Computed values

When Ba2ZrTiO6 (P4/mmm) is calculated with rev-vdW-DF2 (remark: doubtful), the electron band mass is 0.69 m₀. When cubic Cs3Sb (Fm-3m) (-1.2% uniaxial strain along [110]) is calculated with GLLB-SC, the electron band mass is 0.44 m₀. When ZrGeO4 (P-4m2) is calculated with PBE, the electron band mass is 0.26 m₀. When SnSi4Ge5 (I-4) (+2% uniaxial strain along [100]) is calculated with AM05, the electron band mass is 0.27 m₀. When SnCs$_{2}$BrClI$_{4}$ (#107) (+1.5% (001) biaxial strain) is calculated with MS2, the electron band mass is 0.38 m₀. We ran r2SCAN on Zn$_{5}$HgTe$_{6}$ (#8) (-2% (100) biaxial strain) and found that its electron band mass is 0.10 m₀. When 2H-WSe2 (P63/mmc) is calculated with LDA, the electron band mass is 0.48 m₀. When PtSnS$_{2}$Se$_{2}$ (#10) is calculated with optB88-vdW (remark: doubtful), the electron band mass is 0.78 m₀. We ran PBE on aluminum arsenate (AlAsO$_{4}$) (#82) (-1.6% (001) biaxial strain) and found that its electron band mass is 0.63 m₀. We ran LAK on Sn$_{3}$SiC$_{4}$ (#215) (+0.8% (001) biaxial strain) and found that its electron band mass is 0.50 m₀. When Al$_{4}$GeSiS$_{10}$ (#31) (+1.6% (001) biaxial strain) is calculated with PBE, the electron band mass is 0.32 m₀. We ran PBEsol on ScYSi$_{2}$O$_{7}$ (#5) (+1.6% (100) biaxial strain, out-of-plane dimension fixed) and found that its electron band mass is 1.98 m₀. When VTa$_{3}$S$_{10}$ (#81) is calculated with PBE (remark: doubtful: it relaxed to a cell whose proportions differ from the given one's by over 8%), the electron band mass is 1.04 m₀. We ran WC on ZrHfSr$_{2}$O$_{6}$ (#87) and found that its electron band mass is 0.66 m₀. When CSi$_{3}$O$_{8}$ (#156) is calculated with LDA (remark: doubtful), the electron band mass is 0.68 m₀. We ran LDA on WMoS2Se2 (Pm) (-1.5% biaxial strain in the (001) plane) (remark: doubtful) and found that its electron band mass is 0.49 m₀.